Simulation summary

| Crystal | Space group | Theory | Result |
|---|---|---|---|
| Ta$_4$Sb | No. 87 | r2SCAN meta-GGA | field gradient Vzz (Ta) -20.7 ×10²¹ V/m²; field gradient's asymmetry (Ta) 0.91; quadrupole coupling size (Ta) 1587 MHz; highest NQR line (Ta) 310 MHz; field gradient Vzz (Sb) -5.25 ×10²¹ V/m²; field gradient's asymmetry (Sb) 0.00 |
| Nb$_2$OF$_8$ | No. 13 | r2SCAN+rVV10 | field gradient Vzz (O) -1.21 ×10²¹ V/m²; field gradient's asymmetry (O) 0.90; quadrupole coupling size (O) 0.747 MHz; highest NQR line (O) 0.201 MHz |
| CmO(OH) | P21/m | r2SCAN meta-GGA | field gradient Vzz (H) 4.52 ×10²¹ V/m²; field gradient's asymmetry (H) 0.00; quadrupole coupling size (H) 0.312 MHz; highest NQR line (H) 0.234 MHz |
| C$_{13}$H$_{14}$BClN$_4$O$_4$ | No. 2 | r2SCAN+rVV10 | field gradient Vzz (B) 3.01 ×10²¹ V/m²; field gradient's asymmetry (B) 0.30; quadrupole coupling size (B) 2.95 MHz; highest NQR line (B) 1.50 MHz; field gradient Vzz (Cl) 34.4 ×10²¹ V/m²; field gradient's asymmetry (Cl) 0.13 |
| Zn$_9$Fe$_3$Zr | No. 12 | r2SCAN meta-GGA | field gradient Vzz (Zr) 7.13 ×10²¹ V/m²; field gradient's asymmetry (Zr) 0.34; quadrupole coupling size (Zr) 30.4 MHz; highest NQR line (Zr) 8.91 MHz |
| MgCdCo2F8 | Cmmm | r2SCAN+U | field gradient Vzz (Co) -9.48 ×10²¹ V/m²; field gradient's asymmetry (Co) 0.09; quadrupole coupling size (Co) 96.3 MHz; highest NQR line (Co) 20.6 MHz |
| AsSe | No. 51 | r2SCAN+rVV10 | field gradient Vzz (As) 11.7 ×10²¹ V/m²; field gradient's asymmetry (As) 0.84; quadrupole coupling size (As) 87.9 MHz; highest NQR line (As) 48.9 MHz; field gradient Vzz (Se) -47.8 ×10²¹ V/m²; field gradient's asymmetry (Se) 0.27 |
| Ta$_3$ZrCa$_4$N$_8$ | No. 166 | r2SCAN meta-GGA | field gradient Vzz (Zr) 1.79 ×10²¹ V/m²; field gradient's asymmetry (Zr) 0.00; quadrupole coupling size (Zr) 7.61 MHz; highest NQR line (Zr) 2.28 MHz; field gradient Vzz (Ta) 5.24 ×10²¹ V/m²; field gradient's asymmetry (Ta) 0.22 |
| Ti8CN2 | C2/m | r2SCAN meta-GGA | field gradient Vzz (C) 0.55 ×10²¹ V/m²; field gradient's asymmetry (C) 0.40; field gradient Vzz (N) -1.08 ×10²¹ V/m²; field gradient's asymmetry (N) 0.26; quadrupole coupling size (N) 0.532 MHz; highest NQR line (N) 0.434 MHz |
| In$_4$Pd$_2$YSr | No. 38 | r2SCAN meta-GGA | field gradient Vzz (Sr) 4.01 ×10²¹ V/m²; field gradient's asymmetry (Sr) 0.55; quadrupole coupling size (Sr) 29.6 MHz; highest NQR line (Sr) 4.81 MHz; field gradient Vzz (Y) 6.97 ×10²¹ V/m²; field gradient's asymmetry (Y) 0.76 |
| ScPSe4 | C2/m | r2SCAN+rVV10 | field gradient Vzz (Sc) -2.76 ×10²¹ V/m²; field gradient's asymmetry (Sc) 0.02; quadrupole coupling size (Sc) 14.7 MHz; highest NQR line (Sc) 3.15 MHz; field gradient Vzz (P) 2.31 ×10²¹ V/m²; field gradient's asymmetry (P) 0.45 |
| NbAlSr$_4$O$_8$ | No. 14 | r2SCAN meta-GGA | field gradient Vzz (Al) 1.54 ×10²¹ V/m²; field gradient's asymmetry (Al) 0.82; quadrupole coupling size (Al) 5.45 MHz; highest NQR line (Al) 1.48 MHz; field gradient Vzz (Nb) 2.44 ×10²¹ V/m²; field gradient's asymmetry (Nb) 0.46 |
| Sr2La4Sn3O2 | I4/mmm | r2SCAN meta-GGA | field gradient Vzz (Sr) -2.78 ×10²¹ V/m²; field gradient's asymmetry (Sr) 0.00; quadrupole coupling size (Sr) 20.5 MHz; highest NQR line (Sr) 3.41 MHz; field gradient Vzz (La) -7.89 ×10²¹ V/m²; field gradient's asymmetry (La) 0.52 |
| Sn$_2$AuAg | No. 160 | r2SCAN meta-GGA | field gradient Vzz (Ag) -2.22 ×10²¹ V/m²; field gradient's asymmetry (Ag) 0.00 |
| NiFe$_2$Mn | No. 139 | r2SCAN meta-GGA | field gradient Vzz (Ni) -2.35 ×10²¹ V/m²; field gradient's asymmetry (Ni) 0.00; quadrupole coupling size (Ni) 9.22 MHz; highest NQR line (Ni) 4.61 MHz |
| Ga$_7$Ni$_{16}$Sc$_6$ | No. 225 | r2SCAN meta-GGA | field gradient Vzz (Sc) 2.20 ×10²¹ V/m²; field gradient's asymmetry (Sc) 0.00; quadrupole coupling size (Sc) 11.7 MHz; highest NQR line (Sc) 2.51 MHz |
| Mn$_4$MgO$_8$ | No. 12 | r2SCAN+U | field gradient Vzz (Mg) -2.68 ×10²¹ V/m²; field gradient's asymmetry (Mg) 0.36; quadrupole coupling size (Mg) 12.9 MHz; highest NQR line (Mg) 3.77 MHz |
| Co$_6$Fe | No. 139 | r2SCAN meta-GGA | field gradient Vzz (Fe) 0.54 ×10²¹ V/m²; field gradient's asymmetry (Fe) 0.00 |
| InPtY$_4$ | No. 216 | r2SCAN meta-GGA | field gradient Vzz (In) 12.6 ×10²¹ V/m²; field gradient's asymmetry (In) 0.00; quadrupole coupling size (In) 236 MHz; highest NQR line (In) 39.3 MHz |
| Cu$_4$LaSi$_3$ | No. 123 | r2SCAN meta-GGA | field gradient Vzz (La) 4.09 ×10²¹ V/m²; field gradient's asymmetry (La) 0.00; quadrupole coupling size (La) 20.4 MHz; highest NQR line (La) 4.36 MHz; field gradient Vzz (Cu) 1.97 ×10²¹ V/m²; field gradient's asymmetry (Cu) 0.72 |
| Sr2Al3Si | R-3m | r2SCAN meta-GGA | field gradient Vzz (Sr) -2.33 ×10²¹ V/m²; field gradient's asymmetry (Sr) 0.00; quadrupole coupling size (Sr) 17.2 MHz; highest NQR line (Sr) 2.87 MHz; field gradient Vzz (Al) 1.81 ×10²¹ V/m²; field gradient's asymmetry (Al) 0.60 |
| Rh$_2$NiS$_4$ | No. 74 | r2SCAN meta-GGA | field gradient Vzz (Ni) -2.19 ×10²¹ V/m²; field gradient's asymmetry (Ni) 0.47; quadrupole coupling size (Ni) 8.58 MHz; highest NQR line (Ni) 4.44 MHz |
| Sr$_6$P$_2$ON | No. 12 | r2SCAN+rVV10 | field gradient Vzz (P) -0.84 ×10²¹ V/m²; field gradient's asymmetry (P) 0.45; field gradient Vzz (O) 0.39 ×10²¹ V/m²; field gradient's asymmetry (O) 0.85; quadrupole coupling size (O) 0.241 MHz; highest NQR line (O) 0.065 MHz |
| Cs2InTiI6 | C2/m | r2SCAN+U+rVV10 | field gradient Vzz (Cs) -2.35 ×10²¹ V/m²; field gradient's asymmetry (Cs) 0.22; quadrupole coupling size (Cs) 0.195 MHz; highest NQR line (Cs) 0.041 MHz; field gradient Vzz (In) 1.25 ×10²¹ V/m²; field gradient's asymmetry (In) 0.04 |
| CaAg$_2$Na$_2$Cl$_6$ | No. 12 | r2SCAN+rVV10 | field gradient Vzz (Na) 0.27 ×10²¹ V/m²; field gradient's asymmetry (Na) 0.32; quadrupole coupling size (Na) 0.674 MHz; highest NQR line (Na) 0.343 MHz; field gradient Vzz (Ag) -1.47 ×10²¹ V/m²; field gradient's asymmetry (Ag) 0.62 |
| Zr6ZnS2 | Pnnm | r2SCAN meta-GGA | field gradient Vzz (Zn) 4.21 ×10²¹ V/m²; field gradient's asymmetry (Zn) 0.42; quadrupole coupling size (Zn) 12.4 MHz; highest NQR line (Zn) 3.60 MHz |
| C$_{13}$H$_{10}$BrN$_3$O$_3$ | No. 2 | r2SCAN+rVV10 | field gradient Vzz (Br) 78.1 ×10²¹ V/m²; field gradient's asymmetry (Br) 0.05; quadrupole coupling size (Br) 583 MHz; highest NQR line (Br) 292 MHz |
| Sc$_2$Se$_3$O$_9$ | No. 176 | r2SCAN meta-GGA | field gradient Vzz (Sc) 0.069 ×10²¹ V/m²; field gradient's asymmetry (Sc) 0.00; quadrupole coupling size (Sc) 0.368 MHz; highest NQR line (Sc) 0.079 MHz; field gradient Vzz (Se) -36.7 ×10²¹ V/m²; field gradient's asymmetry (Se) 0.01 |
| Ti3V3Au2 | R32 | r2SCAN meta-GGA | field gradient Vzz (Ti) 2.39 ×10²¹ V/m²; field gradient's asymmetry (Ti) 0.24; quadrupole coupling size (Ti) 14.3 MHz; highest NQR line (Ti) 3.04 MHz; field gradient Vzz (V) 3.63 ×10²¹ V/m²; field gradient's asymmetry (V) 0.09 |
| GaMn$_2$Zr$_3$ | No. 123 | r2SCAN meta-GGA | field gradient Vzz (Mn) -1.11 ×10²¹ V/m²; field gradient's asymmetry (Mn) 0.00; quadrupole coupling size (Mn) 8.85 MHz; highest NQR line (Mn) 2.65 MHz; field gradient Vzz (Ga) -7.40 ×10²¹ V/m²; field gradient's asymmetry (Ga) 0.00 |
| NaCaAlF$_6$·H$_2$O | No. 14 | r2SCAN meta-GGA | field gradient Vzz (Na) 0.83 ×10²¹ V/m²; field gradient's asymmetry (Na) 0.57; quadrupole coupling size (Na) 2.08 MHz; highest NQR line (Na) 1.10 MHz; field gradient Vzz (Ca) 0.64 ×10²¹ V/m²; field gradient's asymmetry (Ca) 0.90 |
| RbAgH$_2$F$_4$ | No. 23 | r2SCAN meta-GGA | field gradient Vzz (H) 0.81 ×10²¹ V/m²; field gradient's asymmetry (H) 0.02; quadrupole coupling size (H) 0.056 MHz; highest NQR line (H) 0.042 MHz; field gradient Vzz (F) 9.69 ×10²¹ V/m²; field gradient's asymmetry (F) 0.49 |